| Compound | System | Theory | d_TS(Ta–N) of the bond cleaved in the reaction [angstrom] | Lower limit on the imaginary-mode wavenumber at the TS [cm^-1] |
|---|---|---|---|---|
| clean Cu(111) | reaction Ta(NtBu)(NMe2)3 → Ta(NtBu)(NMe2)2* + NMe2* (Ta(NtBu)(NMe2)3 = (tert-butylimido)tris(dimethylamido)tantalum), simulation cell cross-section 1.48 nm² | r2SCAN+rVV10 | 2.96 | 179 |